Task: estimate the r2SCAN meta-GGA result for YIrAsO in P4/nmm.
Answer: mean Bader basin volume (Y) 13.4 Å³, mean Bader basin volume (Ir) 19.7 Å³, mean Bader basin volume (As) 19.3 Å³ and mean Bader basin volume (O) 12.9 Å³

Q: What does r2SCAN meta-GGA give for Sr3Ga2Al3 in P63/mmc?
A: The mean Bader basin volume (Sr) is 21.2 Å³, the mean Bader basin volume (Ga) is 36.5 Å³ and the mean Bader basin volume (Al) is 22.2 Å³.

Task: estimate the r2SCAN meta-GGA result for Ca7TiN6 in Ibam.
Answer: mean Bader basin volume (Ca) 13.7 Å³, mean Bader basin volume (Ti) 8.7 Å³ and mean Bader basin volume (N) 20.8 Å³

Q: What does r2SCAN+rVV10 give for RbK2LaI6 in R3?
A: The mean Bader basin volume (Rb) is 30.0 Å³, the mean Bader basin volume (K) is 23.1 Å³, the mean Bader basin volume (La) is 23.3 Å³ and the mean Bader basin volume (I) is 59.7 Å³.

Task: estimate the r2SCAN meta-GGA result for Ba8InAl2 in Immm.
Answer: mean Bader basin volume (Ba) 37.1 Å³, mean Bader basin volume (In) 63.6 Å³ and mean Bader basin volume (Al) 58.3 Å³

Task: estimate the r2SCAN meta-GGA result for BaPt(AsO4)2 in P-3.
Answer: mean Bader basin volume (Ba) 24.8 Å³, mean Bader basin volume (Pt) 12.1 Å³, mean Bader basin volume (As) 7.9 Å³ and mean Bader basin volume (O) 14.4 Å³

Task: estimate the r2SCAN meta-GGA result for SrIrIn3 in Pnma.
Answer: mean Bader basin volume (Sr) 20.7 Å³, mean Bader basin volume (Ir) 26.2 Å³ and mean Bader basin volume (In) 25.5 Å³

Q: What does r2SCAN+rVV10 give for Sr4BiSe2 in Cmcm?
A: The mean Bader basin volume (Sr) is 22.6 Å³, the mean Bader basin volume (Bi) is 63.7 Å³ and the mean Bader basin volume (Se) is 42.8 Å³.

Task: estimate the r2SCAN meta-GGA result for Hf3Zr4TiN8 in R-3m.
Answer: mean Bader basin volume (Hf) 10.7 Å³, mean Bader basin volume (Zr) 11.6 Å³, mean Bader basin volume (Ti) 8.6 Å³ and mean Bader basin volume (N) 12.3 Å³

Task: estimate the r2SCAN meta-GGA result for MgSnSi4O10 in P4/ncc.
Answer: mean Bader basin volume (Mg) 5.3 Å³, mean Bader basin volume (Sn) 22.7 Å³, mean Bader basin volume (Si) 2.7 Å³ and mean Bader basin volume (O) 16.6 Å³

Task: estimate the r2SCAN+rVV10 result for C2H6BiN9OS in P-1.
Answer: mean Bader basin volume (Bi) 17.9 Å³, mean Bader basin volume (C) 10.4 Å³, mean Bader basin volume (O) 14.7 Å³, mean Bader basin volume (N) 13.6 Å³, mean Bader basin volume (H) 5.7 Å³ and mean Bader basin volume (S) 15.8 Å³

Q: What does r2SCAN meta-GGA give for Rb2GeTe3O12 in R-3m?
A: The mean Bader basin volume (Rb) is 26.4 Å³, the mean Bader basin volume (Ge) is 5.9 Å³, the mean Bader basin volume (Te) is 8.4 Å³ and the mean Bader basin volume (O) is 13.9 Å³.

Task: estimate the r2SCAN meta-GGA result for La2InN in Cmcm.
Answer: mean Bader basin volume (La) 23.9 Å³, mean Bader basin volume (In) 34.4 Å³ and mean Bader basin volume (N) 15.6 Å³

Q: What does r2SCAN meta-GGA give for ErV2Ga4 in I4/mmm?
A: The mean Bader basin volume (Er) is 15.6 Å³, the mean Bader basin volume (V) is 12.6 Å³ and the mean Bader basin volume (Ga) is 18.4 Å³.

Q: What does r2SCAN meta-GGA give for La2Ni4PtAs3 in P-4m2?
A: The mean Bader basin volume (La) is 20.1 Å³, the mean Bader basin volume (Ni) is 13.1 Å³, the mean Bader basin volume (Pt) is 20.5 Å³ and the mean Bader basin volume (As) is 19.3 Å³.

Q: What does r2SCAN meta-GGA give for HfNiIr2 in P4/mmm?
A: The mean Bader basin volume (Hf) is 11.1 Å³, the mean Bader basin volume (Ni) is 11.4 Å³ and the mean Bader basin volume (Ir) is 17.9 Å³.

Task: estimate the r2SCAN meta-GGA result for Nb5Ru6Al in Immm.
Answer: mean Bader basin volume (Nb) 13.1 Å³, mean Bader basin volume (Ru) 18.8 Å³ and mean Bader basin volume (Al) 6.0 Å³

Q: What does r2SCAN meta-GGA give for HfRhPdIn in F-43m?
A: The mean Bader basin volume (Hf) is 13.2 Å³, the mean Bader basin volume (Rh) is 20.1 Å³, the mean Bader basin volume (Pd) is 18.9 Å³ and the mean Bader basin volume (In) is 16.3 Å³.

Q: What does r2SCAN+rVV10 give for BaAl2As2 in P21/c?
A: The mean Bader basin volume (Ba) is 27.9 Å³, the mean Bader basin volume (Al) is 12.7 Å³ and the mean Bader basin volume (As) is 37.8 Å³.

Q: What does r2SCAN meta-GGA give for Ir4Au2B3 in Amm2?
A: The mean Bader basin volume (Ir) is 15.3 Å³, the mean Bader basin volume (Au) is 17.1 Å³ and the mean Bader basin volume (B) is 6.0 Å³.

Q: What does r2SCAN meta-GGA give for Ti3Pd4Sb4 in I-42m?
A: The mean Bader basin volume (Ti) is 11.3 Å³, the mean Bader basin volume (Pd) is 22.3 Å³ and the mean Bader basin volume (Sb) is 27.3 Å³.

Q: What does r2SCAN meta-GGA give for Heusler MgNi2Sb?
A: The mean Bader basin volume (Mg) is 5.2 Å³, the mean Bader basin volume (Ni) is 15.1 Å³ and the mean Bader basin volume (Sb) is 21.7 Å³.

Task: estimate the r2SCAN+rVV10 result for Cu2InGaTe2Se2 in C2.
Answer: mean Bader basin volume (Cu) 16.2 Å³, mean Bader basin volume (In) 22.4 Å³, mean Bader basin volume (Ga) 16.6 Å³, mean Bader basin volume (Te) 36.3 Å³ and mean Bader basin volume (Se) 30.2 Å³

Task: estimate the r2SCAN meta-GGA result for CsZn4P3 in P4/mmm.
Answer: mean Bader basin volume (Cs) 35.5 Å³, mean Bader basin volume (Zn) 13.8 Å³ and mean Bader basin volume (P) 27.0 Å³

Q: What does r2SCAN+rVV10 give for TbZrSb in I4/mmm?
A: The mean Bader basin volume (Tb) is 19.9 Å³, the mean Bader basin volume (Zr) is 20.2 Å³ and the mean Bader basin volume (Sb) is 35.3 Å³.

Q: What does r2SCAN+rVV10 give for In2ClF in P21/m?
A: The mean Bader basin volume (In) is 25.6 Å³, the mean Bader basin volume (Cl) is 29.0 Å³ and the mean Bader basin volume (F) is 14.3 Å³.

Task: estimate the r2SCAN meta-GGA result for Mg6Pt in Cmcm.
Answer: mean Bader basin volume (Mg) 11.0 Å³ and mean Bader basin volume (Pt) 63.1 Å³

Q: What does r2SCAN meta-GGA give for Co5Ni6Ir in Immm?
A: The mean Bader basin volume (Co) is 10.4 Å³, the mean Bader basin volume (Ni) is 10.7 Å³ and the mean Bader basin volume (Ir) is 16.1 Å³.

Task: estimate the r2SCAN meta-GGA result for Sc2Nb3Ge4 in Pnma.
Answer: mean Bader basin volume (Sc) 11.5 Å³, mean Bader basin volume (Nb) 16.1 Å³ and mean Bader basin volume (Ge) 21.9 Å³

Q: What does r2SCAN+rVV10 give for CsAcMgS3 in P21/m?
A: The mean Bader basin volume (Cs) is 39.2 Å³, the mean Bader basin volume (Mg) is 6.2 Å³, the mean Bader basin volume (Ac) is 25.5 Å³ and the mean Bader basin volume (S) is 39.3 Å³.

Task: estimate the r2SCAN meta-GGA result for ZnIn2SnO6 in R3.
Answer: mean Bader basin volume (Zn) 9.5 Å³, mean Bader basin volume (In) 11.9 Å³, mean Bader basin volume (Sn) 10.2 Å³ and mean Bader basin volume (O) 12.8 Å³

Q: What does r2SCAN+rVV10 give for Y2MgSe4 in Fd-3m?
A: The mean Bader basin volume (Y) is 15.0 Å³, the mean Bader basin volume (Mg) is 7.2 Å³ and the mean Bader basin volume (Se) is 39.3 Å³.